First-principles data

At the scalar-relativistic PBE0 level, an isolated system of one neutral arsenic atom and one neutral cadmium atom (lowest electronic state found, relative to the separated-atom limit) (remark: not checked against measurements) shows a V(r = 1.3 Å) of 45.60 eV, a V(r = 1.4 Å) of 29.66 eV, a V(r = 1.5 Å) of 19.37 eV, a V(r = 1.6 Å) of 12.62 eV, a V(r = 1.8 Å) of 5.163 eV and a V(r = 2 Å) of 1.907 eV.
According to r2SCAN-D4//ωB97X-D3(BJ), the gas-phase dissociative electron attachment e⁻ + RuCp(allyl) → Ru(allyl) + Cp⁻ (remark: not checked against measurements) has a reaction threshold energy from thermochemistry at 0 K of 2.63 eV.
At the r2SCAN + Landauer transport level, the asymmetric 35° intergranular boundary (7 -9 2 13)/(-5 -1 6 17) in Ru (hcp) (remark: this method missed its lab check) shows a specific resistance (resistance × area) of 0.708 fΩ m², a 1 − T̄ for electrons incident from the (7 -9 2 13) grain (T̄ = mean transmission probability) of 54.8 %, a 1 − T̄ for electrons incident from the (-5 -1 6 17) grain (T̄ = mean transmission probability) of 55.7 % and a Landauer conductance per unit area of 0.7805 ×10¹⁵ S/m².
According to ωB97X-D3(BJ), gaseous Cu(dmap)2 (name: bis(1-dimethylamino-2-propoxo)copper) has a stockholder (Hirshfeld) charge on Cu of 0.57 e, a Hirshfeld charge on each 1-dimethylamino-2-propoxo ligand of -0.29 e, a Hirshfeld atomic spin population of copper of 0.66 and a Hirshfeld spin population on each 1-dimethylamino-2-propoxo ligand of 0.17.
According to RPBE, Ni2TaAl (Fm-3m) (remark: not checked against measurements; the lattice has imaginary phonons at 295 K in one or more functionals) has a (ħω_p)² of 15.8 eV².
According to harmonic transition-state theory on r2SCAN+rVV10//rev-vdW-DF2, the elementary step *SiF + *H → *HF + *Si on the Ni-terminated (100) surface of δ-phase Ni2Si (b < a < c setting) (remark: the same calculation in rev-vdW-DF2 missed its lab check on barriers) has a log₁₀(k1/s⁻¹), forward step, per site with θ = 1 for each adsorbed reactant, T = 200 °C of -6.1, a log₁₀(k1/s⁻¹), forward step, per site with θ = 1 for each adsorbed reactant, T = 300 °C of -2.8 and a log₁₀(k1/s⁻¹), forward step, per site with θ = 1 for each adsorbed reactant, T = 400 °C of -0.5.
According to HSE06 on r2SCAN geometries, a Ga atom (bonded to 5 O; 4.00 Å from the defect) at interstitial H (charge +1; as a hydroxyl; nearest metals Zn at 2.5 Å, Ga at 2.6 Å, In at 2.6 Å, Zn at 2.9 Å and In at 3.1 Å) in InGaZnO4 (amorphous, quench rate = 270 K/ps) (remark: such values missed their lab check; a learned potential made the glass; the sign means little, as η is near 1) has a ⁷¹Ga QCC (C_Q) of -16.3 MHz.
According to RPBE on rescaled r2SCAN geometries, an isolated 0.73 nm thick (111) slab of Mo (Im-3m) (thickness: 8 atomic layers, adsorbate: F (ordered, top side only), coverage: 5.8 atoms/nm²) (remark: this method missed its lab check on elements' work functions) has a (Φ_top + Φ_bottom)/2 of 4.18 eV.